| compound | system | functional | remark | result |
|---|---|---|---|---|
| the reaction Ir(EtCp)* + O* → Ir* + cyclo[C(CH2CH3)(O)CHCHCHCH]* on Ir(111) | - | optB88-vdW//rev-vdW-DF2 | this method puts whole depositions too far uphill | surface reaction energy ΔE, each adsorbate in its own cell 1.16 eV |
| splitting of Ru(PF2)2(PF3)* into co-products Ru(PF2)2* and PF3* on the (0001) face of ruthenium | - | RPBE//rev-vdW-DF2 | this method puts whole depositions too far uphill; a ligand is bound by another atom than usual | surface reaction energy ΔE, each adsorbate in its own cell -0.09 eV |
| Al(CH3)3F(a) → Al(CH3)3(a) + F(a) on the Al-terminated (100) face of RuAl | - | optB88-vdW//rev-vdW-DF2 | this method puts whole depositions too far uphill | surface reaction energy ΔE, each adsorbate in its own cell 0.16 eV |
| TiBr4* dissociation to TiBr3* + Br* on the TiN(100) surface exposing both N and Ti | - | rev-vdW-DF2 | this method puts whole depositions too far uphill | surface reaction energy ΔE, each adsorbate in its own cell 0.78 eV |
| loss of one O atom from adsorbed CH2CCHC(CH2)O to the Mo(111) surface, leaving CH2CCHCCH2* and O* | - | optB88-vdW//rev-vdW-DF2 | not checked against measurements | surface reaction energy ΔE, each adsorbate in its own cell -0.50 eV |
| organosilicate glass (SiCOH) with CH3/Si = 2/3 (Si27C18O45H54 model) | reaction Si-O + H2 → Si-H + H-O of one molecule with one Si-O bond, at one 1.61 Å bond picked as typical, with the attacked Si bonded to 4 O, and the leaving O to 2 Si at an angle of 145° to the bond | r²SCAN+rVV10 | this method missed its lab check on reaction energies; the glass is a bond-switching model | reaction energy ΔE referenced to the isolated molecule and the bare glass, negative if favorable 1.29 eV |
| reaction iPr-amd* → CH3CH(CH2)NC(CH3)NCH(CH3)CH3* + H* on Co(0001) | iPr-amd: N,N'-diisopropylacetamidinate | optB88-vdW//rev-vdW-DF2 | not checked against measurements | surface reaction energy ΔE, each adsorbate in its own cell 0.01 eV |
| the reaction CH2C(O)CH2O* → CH2C(O)CHO* + H* on Cu(111) | - | optB88-vdW//rev-vdW-DF2 | not checked against measurements | surface reaction energy ΔE, each adsorbate in its own cell 0.39 eV |